Simulation summary

Crystal & Case & Method & Result \\
\hline
surface-bound CN on the (211) facet of iridium & 1.09 nm² surface supercell & rev-vdW-DF2 & work function at a coverage of 0.9 per nm² 5.59 eV; average Bader charge per adsorbate at a coverage of 0.9 nm⁻² -0.78 e; work function at a coverage of 2.7 per nm² 5.99 eV; average Bader charge per adsorbate at a coverage of 2.7 nm⁻² -0.69 e; work function at a coverage of 4.6 per nm² 6.66 eV; average Bader charge per adsorbate at a coverage of 4.6 nm⁻² -0.55 e \\
Cu(111) (clean surface) & full inhibitor layer of acetic acid (bound by AcOH → C2H3O2* + ½ H2), A = 1.48 nm², θ = 6.7 molecules nm⁻² & r2SCAN+rVV10 & electronic work function (eWF) 3.41 eV \\
Mo(110) (clean surface) & inhibitor layer of butylamine (bound by BuNH2 → C4H10N* + ½ H2), A = 1.54 nm², θ = 0.7 molecules nm⁻² & r2SCAN+rVV10 & electronic work function (eWF) 4.19 eV \\
an adlayer of dmpd on Ru(0001) & 1.02 nm² cell, dmpd: 2,4-dimethylpentadienyl & rev-vdW-DF2 & work function at a coverage of 3.9 per nm² 3.53 eV; average Bader charge per adsorbate at a coverage of 3.9 nm⁻² -0.52 e \\